First-principles data

According to CAM-B3LYP, Co substituting for Mn in SrMnF5 (C2/c) (1 in 4) (remark: not the ground state) has a theoretical energy gap between occupied and unoccupied states of 6.029 eV, a total spin moment m_s of the cell of 16 Bohr magnetons and a maximum spin magnetic moment on a single atom of 3.427 Bohr magnetons.
At the hybrid DFT (HSE06) level, a Si_N center (site 2 of 5) in ordered Sc₀.₈₇₅In₀.₁₂₅N (Pmmm, #47) (1 in 16) shows a theoretical energy gap between occupied and unoccupied states of 0.000 eV.
At the DFT (r2SCAN) level, a Sn_As center in AlAsGa₂Sb₂ (C222, #21) (25% Sn) shows a theoretical energy gap between occupied and unoccupied states of 0.000 eV.
At the DFT (r2SCAN) level, a Br_Se center (next to 4 Hg) in BeHg₃Se₂Te₂ (Pmm2, #25) (1 in 8) shows a theoretical energy gap between occupied and unoccupied states of 0.000 eV.
According to HSE06+D3(BJ), a Bi_Se center (3-fold site) in Se₅Ti (Cmcm, #63) (3.33% Bi) has a theoretical energy gap between occupied and unoccupied states of 0.000 eV.
At the hybrid DFT (HSE06) level, a neutral Al-on-P antisite (site 3 of 4) in In7AlP4As4 (Pm) (32-atom cell) shows a theoretical energy gap between occupied and unoccupied states of 0.000 eV.
At the DFT (LDA) level, a neutral Hᵢ center in ordered Rb₁.₅K₀.₅ZnGe (Pm, #6) (32-atom cell) shows a theoretical energy gap between occupied and unoccupied states of 0.000 eV.
At the GW (G₀W₀@r2SCAN) level, a neutral Cr_Fe center in xieite (iron chromite) (42-atom cell) shows a theoretical energy gap between occupied and unoccupied states of 1.127 eV.